Within HSE, CsYGe2Cl8 (P-1) is found to have a calculated least direct gap of 4.36 eV and a calculated band gap with spin-orbit coupling of 4.34 eV. Within r²SCAN, recoil-free γ-ray resonance absorption by tin-119 in Ru5Al4Sn (P4/mmm) is found to have an isomer shift against CaSnO3 or SnO2 (Sn) of 1.09 mm/s, a quadrupole splitting (Sn) of 0.19 mm/s, a field gradient Vzz (Sn) of -2.28 ×10²¹ V/m² and a field gradient's asymmetry (Sn) of 0.00. Within r²SCAN, RaLaEuZnO5 (Fmmm) is found to have an energy of formation of -2.85 eV per atom. Within r²SCAN+U, MgFe3Cr2V(PO4)6 (P1) is found to have a nearest neighbours (P–O) of 1.50 Å, a nearest neighbours (Fe–O) of 1.87 Å, a nearest neighbours (V–O) of 1.92 Å, a nearest neighbours (Mg–O) of 2.04 Å and a nearest neighbours (Cr–O) of 2.06 Å. BaMnBr4 (I41/amd) was studied in r²SCAN+U+rVV10, where its field gradient Vzz (Ba) equals 0.116 ×10²¹ V/m², its field gradient's asymmetry (Ba) equals 0.00, its quadrupole coupling size (Ba) equals 0.661 MHz, its highest NQR line (Ba) equals 0.330 MHz, its field gradient Vzz (Mn) equals -2.08 ×10²¹ V/m² and its field gradient's asymmetry (Mn) equals 0.00. ScHf6N8 (Fm-3m) was studied in r²SCAN, where its electrons per atom (filled shells, Sc 3d) equals 1.5, its band centre from the Fermi level (filled shells, Sc 3d) equals -4.11 eV, its electrons per atom (filled shells, Hf 5d) equals 2.2, its band centre from the Fermi level (filled shells, Hf 5d) equals -4.47 eV, its electrons per atom (filled shells, N 2p) equals 4.1 and its band centre from the Fermi level (filled shells, N 2p) equals -4.56 eV. Within r²SCAN+rVV10, Sr2LaYS4 (P2/m) is found to have an elastic constant (C11) of 129 GPa, an elastic constant (C12) of 36.8 GPa, an elastic constant (C13) of 52.1 GPa, an elastic constant (C22) of 128 GPa, an elastic constant (C23) of 52.5 GPa and an elastic constant (C33) of 113 GPa. Ca2BiTaO6 (Cmc2_1) was studied in r²SCAN, where its quadrupole coupling size (Bi) equals 260 MHz, its highest NQR line (Bi) equals 42.8 MHz, its field gradient Vzz (Ta) equals -22.6 ×10²¹ V/m², its field gradient's asymmetry (Ta) equals 0.43, its quadrupole coupling size (Ta) equals 1733 MHz and its highest NQR line (Ta) equals 364 MHz.